We ran GGA-PBEsol on the zirconium antimonide Zr2Sb [#139] (r2SCAN-optimized geometry) and found that its ⟨v_F⟩ is 4.10 ×10⁵ m/s. We ran LDA on the 24-formula-unit anatase TiO2 cell containing 2 La_Ti and 1 oxygen vacancy (V_O) (most stable arrangement identified, unstressed, Pmm2 (No. 25), ideal anatase frame with a ≤ b) (remark: not checked against measurements; the anatase cell is partly reconstructed; an anion lies between two sites, so this means little; includes local shifts around the defects) and found that its average polar displacement of Ti along a is 0.000 angstrom, its average b-axis polar displacement of titanium atoms is 0.000 angstrom and its site-averaged Ti polar displacement δ_c is 0.022 angstrom. When the gas-phase dissociative electron attachment e⁻ + SiHMeCl → SiHMe + Cl⁻ is calculated with B2GP-PLYP-D3(BJ)//ωB97X-D3(BJ) (remark: not checked against measurements), the thermodynamic threshold energy at 0 K is 0.27 eV. We ran GGA-PBEsol on a (110)-oriented SrTiO3/BaZrO3 perovskite superlattice (2:2 cation-layer sequence, relaxed to zero stress, P2, a_pc ≤ b_pc) (remark: the same calculation in PBEsol on the r2SCAN+rVV10 structure missed its lab check) and found that its electronic dielectric constant along a is 5.36, its relative permittivity at optical frequencies for E ∥ b is 5.39 and its clamped-ion dielectric constant in the c direction is 4.99.